RPBE//rev-vdW-DF2 run on reaction MoO2Br2(g) + 3/2 N2H4(g) → Mo(s) + 3/2 N2(g) + 2 HBr(g) + 2 H2O(g) (remark: this method missed its lab check, putting depositions too far uphill) finished: reaction energy without zero-point or thermal corrections = 0.27 eV, reaction free energy at 200 °C with each gas at 1 bar = -2.04 eV, reaction free energy at 300 °C with each gas at 1 bar = -2.45 eV, reaction free energy at 400 °C with each gas at 1 bar = -2.85 eV
optB88-vdW//rev-vdW-DF2 run on reaction Ru(acac)3(g) + 3/2 SiH(CH3)3(g) → Ru(s) + 3/2 SiH3OC(CH3)(CHC(CH3)(O))(g) + 21/4 C2H4(g) + 3/2 CO2(g), acac: acetylacetonate (remark: this method missed its lab check, putting depositions too far uphill) finished: reaction energy without zero-point or thermal corrections = 5.03 eV, reaction free energy at 200 °C with each gas at 1 bar = 0.30 eV, reaction free energy at 300 °C with each gas at 1 bar = -0.58 eV, reaction free energy at 400 °C with each gas at 1 bar = -1.44 eV